Simulation summary

We ran ωB97M-V//ωB97X-D3(BJ) on the gas-phase dissociation ScCl2(OSiMe3)⁻ → ScCl2⁻ + OSiMe3 (remark: not checked against measurements; unsure, as CCSD(T) disagrees) and found that its dissociation energy D_0 is 5.61 eV.

We ran HISS on an N vacancy near the interface of Al2O3 on GaN(0001) (1.5 Å into the GaN from interface 1, the Ga face, (0001), of GaN against Al2O3) (remark: one site in one model; a metastable level in HSE06; the defect moves or rebonds away from this site; includes a wider rearrangement of the stack; the same calculation in HSE06 missed its lab check) and found that its energy of the +3/+2 transition level relative to the valence-band edge of GaN is 3.17 eV.

We ran RPBE//rev-vdW-DF2 on the surface reaction HCOOH* → HCOO* + H* over Ir(211) in the presence of 1.6 adsorbed acac groups per nm² (1.82 nm² cell, acac: acetylacetonate) (remark: the layer has a lower arrangement that the search missed; counts from the reactant's rearranged layer; the top may be too high, as its layer is in a higher form than the reactant's; the search may have missed a lower arrangement of the layer; the clean surface's cell may differ in width) and found that its ΔΔE_TS (covered − clean, each vs. gas phase) is 0.22 eV.

We ran r²SCAN+rVV10//rev-vdW-DF2 on the reaction Ni(tmeda)Cl2(g) + CH3CH2OH(g) → Ni(s) + tmeda(g) + CH3CHO(g) + 2 HCl(g) (tmeda: tetramethylethylenediamine) (remark: this method missed its lab check, putting depositions too far uphill) and found that its electronic contribution to the reaction energy is 2.44 eV, its Gibbs free energy change at 200 °C for gaseous reactants and products each at 1 bar is 0.54 eV, its Gibbs free energy change at 300 °C for gaseous reactants and products each at 1 bar is 0.22 eV and its Gibbs free energy change at 400 °C for gaseous reactants and products each at 1 bar is -0.10 eV.